{"formula": "BaLa2Se3", "sg": "P-3m1", "xc": "DFT (r2SCAN)", "formation energy from the elements [eV/atom]": -2.28}
{"formula": "NaCa2AsO", "sg": "P4/mmm", "xc": "PET-OMAD-S+D3(BJ) (machine-learned potential)", "atomic volume [Å3/atom]": 18.2}
{"formula": "BaGaGe", "sg": "P-6m2", "case": "on the lattice of BaAuGe", "xc": "DFT (PBEsol)", "density of electronic states g(E) within roughly 0.2 eV on either side of the Fermi level [states/eV per atom]": 0.555, "mean Fermi velocity ⟨vF⟩ [10⁵ m/s]": 4.986, "directionally averaged bare plasma frequency [eV]": 4.027, "bare in-plane plasma frequency ωp,ab [eV]": 4.670, "Drude ħω_p (c-axis component) [eV]": 2.240, "mean ρ0 × λ over crystal directions [10⁻¹⁶ Ω m²]": 18.09}
{"formula": "MoPt", "sg": "P4/mmm", "xc": "r²SCAN+SOC", "density of electronic states g(E) within roughly 0.2 eV on either side of the Fermi level [states/eV per atom]": 0.822}
{"formula": "Pd3PtAg2S6", "sg": "P-3m1", "case": "at 4 GPa", "xc": "WC", "calculated band gap [eV]": 0.27}
{"formula": "BaSrPd2P2", "sg": "P-3m1", "xc": "hybrid DFT (HSE06)", "density of electronic states g(E) within roughly 0.2 eV on either side of the Fermi level [states/eV per atom]": 0.272}
{"formula": "TiGe2O6", "sg": "P-31m", "xc": "WC", "reciprocal of the direction-averaged inverse hole effective mass [m0]": 1.024}
{"formula": "NiCo2In3", "sg": "P4/mmm", "xc": "DFT (r2SCAN)", "remark": "doubtful; without LO-TO splitting", "highest phonon wavenumber at q = 0 (without LO–TO splitting) [cm⁻¹]": 196}
{"formula": "CsCdAs", "sg": "P4/nmm", "xc": "DFT (PBEsol)", "remark": "doubtful: two programs disagree under PBEsol", "κL,c(300 K) [W/(m·K)]": 0.606}
{"formula": "CsHgInCl6", "sg": "P312", "xc": "r²SCAN+D4", "formation energy from the elements [eV/atom]": -1.45}
{"formula": "VMn2", "sg": "I4/mmm", "xc": "SCAN", "atomic volume [Å3/atom]": 11.2}
{"formula": "Zn2InAl2", "sg": "I4/mmm", "xc": "HISS", "atomic volume [Å3/atom]": 18.6}
{"formula": "Be2Al2Si2P3N3", "sg": "P1", "xc": "DFT (r2SCAN)", "remark": "doubtful", "reciprocal of the direction-averaged inverse hole effective mass [m0]": 0.721}
{"formula": "CsTlBa2Br6", "sg": "R3", "xc": "PET-OMat-S (machine-learned potential)", "formation energy from the elements [eV/atom]": -1.98}
{"formula": "Mn3FeNi2", "sg": "P4/mmm", "case": "-3% biaxial strain in the (110) plane", "xc": "BLYP", "remark": "doubtful: the cells may be in different spin or electronic states, so their differences needn't come from the stated change", "magnetic moment per atom [μB per atom]": 1.96}
{"formula": "Cu3Cd", "sg": "Pm-3m", "xc": "r²SCAN+rVV10+SOC", "density of electronic states g(E) within roughly 0.2 eV on either side of the Fermi level [states/eV per atom]": 0.273}
{"formula": "RuNiCuGa", "sg": "F-43m", "xc": "PET-OMat-S (machine-learned potential)", "remark": "without LO-TO splitting", "highest phonon wavenumber at q = 0 (without LO–TO splitting) [cm⁻¹]": 235}
{"formula": "Ni2Ge", "sg": "P6_3/mmc", "case": "-0.5% biaxial strain in the (11-20) plane", "xc": "hybrid DFT (HSE06)", "density of electronic states g(E) within roughly 0.2 eV on either side of the Fermi level [states/eV per atom]": 0.414, "energy relative to the unstrained structure [meV per atom]": 0.443, "avg. in-plane stress (+ = tension) [GPa]": -1.157}
{"formula": "AgAl2Se3I", "sg": "Cm", "xc": "r²SCAN+D4", "effective mass of electrons [m0]": 0.21}
{"formula": "Ag2Cu2TiTe4", "sg": "I-42m", "xc": "vdW-DF-C09", "calculated band gap [eV]": 1.05}
{"formula": "Zr4AgIn", "sg": "P2/m", "xc": "MN15-L", "density of electronic states g(E) within roughly 0.4 eV on either side of the Fermi level [states/eV per atom]": 0.890}
{"formula": "brownmillerite Sr2In2O5", "sg": "Ima2", "case": "+1.6% uniaxial strain along [100], other dimensions held", "xc": "DFT (r2SCAN)", "mean NN distance [Å]": 2.173, "minimum distance from O to its nearest neighbors [Å]": 2.037, "largest O–ligand distance in the first coordination shell [Å]": 2.681}
{"formula": "NaCdPO4", "sg": "I-4", "case": "-1.5% biaxial strain in the (100) plane", "xc": "r²SCAN+D3(BJ)", "mean electronic dielectric constant ε∞": 2.468, "orientationally averaged refractive index in the long-wavelength limit": 1.571}
{"formula": "Nb6MoSn", "sg": "Pm-3", "xc": "MS1", "remark": "doubtful", "density of electronic states g(E) within roughly 0.2 eV on either side of the Fermi level [states/eV per atom]": 0.628}